| Compound | Symmetry | Case | Method | Remark | Result |
|---|---|---|---|---|---|
| Fe₃AlSi₂ | P4/mmm | Naᵢ defect | r²SCAN | with one Fe atom pushed out of its site | single-Na insertion potential -6.54 V; effective volume of one added sodium atom 40.2 Å^3 |
| 1T-tantalum(IV) selenide | - | - | r2SCAN+rVV10 | - | ΔEf -0.90 eV per atom |